DFT results

PBEsol run on Bi1 Fe2 O6 Ti1 (space group R3), uniaxial strain ∥ [0001]: -0.75% (remark: not the ground state) finished: density of states within about 0.2 eV of the Fermi level = 0.579 states/eV per atom, spin polarisation near the Fermi level = -98.36 %, largest spin moment on one atom = 3.794 μB, energy relative to the unstrained cell = 0.281 meV/atom, uniaxial stress, positive in tension = -0.871 GPa
PBEsol run on La1 Y1 (space group R3m) finished: density of states within about 0.2 eV of the Fermi level = 1.449 states/eV per atom
PBEsol run on N5 Nb2 Ta2 Ti1 (space group C2/m), +2% equibiaxial strain in (010) finished: density of states within about 0.2 eV of the Fermi level = 0.361 states/eV per atom, energy relative to the unstrained cell = 17.43 meV/atom, mean in-plane stress, positive in tension = 12.76 GPa
LDA run on CsCl-type cobalt monosilicide (space group Pm-3m) finished: density of states within about 0.2 eV of the Fermi level = 0.972 states/eV per atom, mean Fermi velocity = 2.724 10⁵ m/s, spin polarisation near the Fermi level = -28.20 %, largest spin moment on one atom = 0.202 μB
revPBE run on Ta2RuNiSi2 (space group R-3m) (remark: doubtful) finished: density of states within about 0.2 eV of the Fermi level = 0.237 states/eV per atom
PBEsol run on Si2CGe (space group Pmn21), +2.4% shear strain between [001] and [010] finished: density of states within about 0.2 eV of the Fermi level = 0.135 states/eV per atom, energy relative to the unstrained cell = 2.923 meV/atom, shear stress = 2.616 GPa
PBE run on Co1 Cu1 Ni2 (space group P2/m), -2.4% equibiaxial strain in (010) finished: density of states within about 0.2 eV of the Fermi level = 1.274 states/eV per atom, mean Fermi velocity = 2.372 10⁵ m/s, spin polarisation near the Fermi level = -72.06 %, largest spin moment on one atom = 1.600 μB
r2SCAN run on Bi1 Lu1 Sb1 Y1 (space group R3m) finished: density of states within about 0.2 eV of the Fermi level = 0.116 states/eV per atom